Crystal	Space group	System	Theory	Remark	Result
α-cristobalite SiO2(101) with 4.9 single silanols per nm²	-	band of the Hf-O stretch of OH bonded to Hf (mixed with the Hf-O stretch of O bonded to two Hf; skeletal bend at Hf bonded to five O; one mode per cell) at the reacting site after the step Hf-O-H* + HfCl4 → Hf-O-HfCl3* + HCl (earlier: HfCl4 binds at O-H and loses Cl as HCl, then H2O replaces the grafted group's Cl with OH, releasing HCl (three times)), 1.6 nm² cell	r2SCAN+rVV10	such values missed their lab check in r2SCAN+rVV10; the product may have lower forms	harmonic wavenumber 643 cm^-1; harmonic band position after H → D exchange 626 cm^-1
gas-phase ion-pair formation e⁻ + Rh(MeCp)2 → Rh(MeCp)⁺ + MeCp⁻ + e⁻	-	-	ωB97M-V//ωB97X-D3(BJ)	not checked against measurements	0 K thermochemical threshold energy 8.42 eV
isolated neutral He–Cl atom pair	-	head-on approach along the lowest potential curve found, at the stated c.m. energy	scalar-relativistic PBE0	not checked against measurements	distance of closest approach at 1 eV 1.700 Å; distance of closest approach at 3 eV 1.395 Å; distance of closest approach at 10 eV 1.048 Å; distance of closest approach at 30 eV 0.760 Å; distance of closest approach at 100 eV 0.531 Å; distance of closest approach at 300 eV 0.3492 Å
gas-phase dissociative electron attachment e⁻ + BH2(iPr) → BH2 + iPr⁻	-	-	CCSD(T)//ωB97X-D3(BJ)	not checked against measurements	0 K thermochemical threshold energy 4.40 eV
TiO$_{2}$ crystallized in the anatase phase	-	(001) epilayer with -1% biaxial strain, sp. gr. I41/amd	HSE06 on r2SCAN+rVV10 geometries	not checked against measurements	calculated band gap 3.79 eV
tungsten nitride WN	Pm-3m	Ni$_{\mathrm{W}}$	optB86b-vdW on r2SCAN geometries	not checked against measurements	solution energy of Ni relative to bulk Ni and bulk W 2.48 eV
rutile cell of 8 TiO$_{2}$ formula units in which 1 Be and 2 Ta occupy Ti sites	-	energetically most favorable arrangement found, stress-free monoclinic cell (Cm)	DD-PBE0 on r2SCAN+rVV10 geometries	not checked against measurements; the rutile cell is partly reconstructed	calculated band gap 3.87 eV
chlorine-terminated Si(111) surface	-	reaction GeCl2(g) + Cl* → GeCl3* (insertion in a surface bond) at a surface Si atom, calculated in a cell of 1.15 square nanometers	r2SCAN+rVV10	not checked against measurements	initial-state adsorption energy ΔE$_{ads}$ (negative if energetically favourable) -0.32 eV; energy of reaction from isolated reactants to product 0.39 eV
(Gd, Sc)-codoped Hf$_{0.5}$Zr$_{0.5}$O$_{2}$ in the antipolar Pbca structure (3.12% and 3.12% cation substitution, respectively, with compensating vacancies at 1.56% of O sites)	-	relaxed lattice parameters and positions (zero stress), one Hf$_{15}$Zr$_{15}$GdScO$_{63}$ SQS, no configurational averaging	r2SCAN meta-GGA	not checked against measurements	energy referenced to the polar Pca21 structure -11.0 meV per formula unit
bare W(100) slab	-	one impact of a neutral 8 eV He atom, incidence ⊥ surface, top-layer W 0.53 Å off the incident axis, another W 1.73 Å off it at depth 1.5 Å, slab T = 0 K, depth from the top host atom (+ below, − above)	r2SCAN molecular dynamics	one trajectory, not a mean	E$_{k}$(projectile) at t = 0.7 fs 7.97 eV; E$_{k}$(projectile) at t = 4 fs 7.91 eV; E$_{k}$(projectile) at t = 7.3 fs 7.76 eV; E$_{k}$(projectile) at t = 10.7 fs 6.65 eV; E$_{k}$(projectile) at t = 13.8 fs 1.13 eV; E$_{k}$(projectile) at t = 16.5 fs 4.70 eV
clean germanium (001) surface with a 2×1 reconstruction	-	reaction SiH2Cl2(g) → SiHCl2* + H* (dissociative adsorption; SiHCl2 goes to the Ge atom and H to the Si atom) at the two atoms of one dimer (bare Ge and bare Si), cell cross-section 2.56 nm² parallel to the surface	r2SCAN+rVV10	-	interatomic distance of the newly created Si-Ge bond in the reaction product 2.38 Å; interatomic distance of the newly created H-Si bond in the reaction product 1.49 Å
4H-SiC	-	(V$_{\mathrm{C}}$–O$_{\mathrm{C}}$) defect complex, 4H polytype, charge +1, spin 1/2, on the hexagonal site of C and the quasi-cubic site of C, about Cs symmetry, nucleus: C with 4 Si at 1.87 to 1.90 Å, 1.87 Å from the atom with the most spin, mean of 2 alike	r2SCAN on HSE06 geometries	in a test radical the isotropic part was over 25% off the all-electron value	¹³C isotropic hyperfine parameter a$_{iso}$ 30.3 MHz; dipolar ¹³C hyperfine coupling constant T (A∥ = a$_{iso}$ + 2T) 5.55 MHz
reaction 1/2 [Cu(iPr-amd)]2(g) + 3 Al(CH3)3(g) → CuAl2(s) + Al(iPr-amd)(CH3)2(g) + 7/4 C2H4(g) + 7/2 CH4(g)	-	iPr-amd: N,N'-diisopropylacetamidinate	ωB97M(2) with measured sublimation enthalpies and rev-vdW-DF2's formation energy of the solid	the same calculation in ωB97M-V missed its lab check	change in enthalpy on reaction, ΔH, at 298 K -2.40 eV
CH$_{3}$CH$_{2}$CH(a) → CH$_{3}$CH$_{2}$C(a) + H(a) on the Pt(111) facet	-	-	optB88-vdW//rev-vdW-DF2	the same calculation in rev-vdW-DF2 missed its lab check; the saddle has no imaginary mode on a rigid slab; the saddle is mainly another motion than the bond's breaking	E$_{TS}$ − E$_{IS}$, with the adsorbed reactant as initial state 0.25 eV
amorphous Al$_{2}$O$_{3}$ with 7.2 OH/nm²	-	reaction O-[C4H12NSi]* + MoCl5 → O-MoCl4* + [C4H12NSi]Cl at a full inhibitor layer of bis(dimethylamino)dimethylsilane (bound by SiMe2(NMe2)2 + H* → SiC4H12N* + C2H7N; 1.8 per nm²), 1.11 nm² slab cell, gas phase at 10 Pa	transition-state theory on HSE06-D3(BJ)//r2SCAN+rVV10	not checked against measurements; an unconfirmed saddle; one patch of a glass that a learned potential made; other bonds change too; the slab has a lower form; with estimated vibrations	log10 of net reaction events per site per second at 250 °C, disregarding competing reactions -5.6; log10 of net reaction events per site per second at 400 °C, disregarding competing reactions -4.9; log10 of net reaction events per site per second at 550 °C, disregarding competing reactions -4.4
Si-N bond breaking by acid hydrolysis (H$_{3}$O⁺ in water, Si3N4 cluster model SiF$_{3}$-NHSiH$_{3}$)	-	3 additional explicit water molecules, 1 M etchant, associative mechanism	ωB97M-V/SMD//B3LYP-D4	this method missed its lab check; a structure keeps a stray imaginary mode; probably too high, as the hydronium must stay beside the bond	ΔE$_{el}$(separated reactants → adduct IM2) -69.9 kJ/mol
clean (100) facet of the cubic polymorph of TaN (distorted structure)	-	surface Ta atom (bonded to 5 N, and to O of the adsorbate; 0.6 Å below the adsorbate-free surface's top heavy atom) beside intact adsorbed EtOH, surface coverage 0.65 nm⁻²	r2SCAN on r2SCAN+rVV10 geometries	the thin slab distorts; the surface is metastable, as it has a lower form	atoms-in-molecules (AIM) charge on Ta in the ground state 1.85 e; Bader charge of Ta with the core hole (hole charge included) 1.35 e
Si adatom on IrSi(010) (MnP-type, Ir/Si-terminated)	-	non-reconstructed surface	DFT (PBEsol)	not checked against measurements; the perfect crystal would probably distort at 0 K; this ideal face wouldn't be stable in equilibrium; the crystal distorts easily, so it may depend on the cell; may not be converged with the cell's size	effective formation energy, measured from the perfectly stoichiometric bulk crystal at 300 °C 0.70 eV
wurtzite GaN	-	Ga$_{\mathrm{N}}$, charge 0, spin 1, about C3v symmetry, nucleus: N with 4 Ga at 1.93 to 1.97 Å, 3.25 Å from the atom with the most spin, mean of 6 alike	PBEsol on HSE06 geometries	-	isotropic hyperfine parameter A$_{iso}$ of ¹⁴N 10.0 MHz; ¹⁴N anisotropic hyperfine constant b (A∥ = a + 2b) 1.77 MHz; quadrupolar coupling constant C$_{Q}$ for nitrogen-14 0.35 MHz; spin density integrated over the atom's Voronoi cell 0.075 electrons
amorphous In-Ga-Zn oxide (In:Ga:Zn = 4:1:1)	-	O atom (bonded to 3 In and 1 Ga; 2.63 Å from the defect) at interstitial H (charge -1; as a hydroxyl; nearest metals Zn at 2.3 Å, In at 2.5 Å, In at 2.6 Å, In at 2.6 Å and In at 2.8 Å)	r2SCAN meta-GGA	such values missed their lab check; a learned potential made the glass; it may ionize in a larger cell; metals trap two of the electrons, and in HSE06 such forms are almost never as stable as charge +1	¹⁷O quadrupole coupling C_Q (eQV_zz/h) 2.70 MHz; asymmetry parameter of the nuclear quadrupole interaction 0.44
HfO2/SiO2 on Si0.75Ge0.25(001) strained to Si	-	O atom (bonded to 2 Si at 1.64 Å with an angle of 164°; 2.4 Å into the amorphous SiO2 from the Si0.75Ge0.25/SiO2 interface at the channel's upper face) in a stack	HSE06 ΔSCF	atoms' shifts narrowly missed their lab check; one small model of the interface; the alloy is an ordered stand-in	O 1s XPS chemical shift referenced to the mean line in the interior of the amorphous SiO$_{2}$ above the channel 0.11 eV
gas-phase reaction Ru(PhEt)(cod) → Ru(cod) + PhEt	-	PhEt: ethylbenzene, cod: 1,5-cyclooctadiene	r2SCAN-D4//PBE0-D3(BJ)	not checked against measurements	bond dissociation enthalpy (BDE) at 298 K 248.7 kJ/mol
an isolated pair of neutral Fe and Ir atoms	-	lowest electronic state found, head-on collision, by centre-of-mass energy	scalar-relativistic LDA	not checked against measurements	distance of closest approach at 300 eV 0.851 Å; distance of closest approach at 1000 eV 0.644 Å; distance of closest approach at 3000 eV 0.4685 Å
diamond-cubic Ge	Fd-3m	O$_{\mathrm{Ge}}$	HSE06 hybrid DFT	an unsure finite-size correction; a less sure level; unreliable, as a larger cell changes the relaxation energy greatly; this method missed its lab check on levels	lattice relaxation energy for electron capture by the 0 charge state 0.18 eV; ⟨ħω⟩ (e⁻ capture, initial q = 0) 28 meV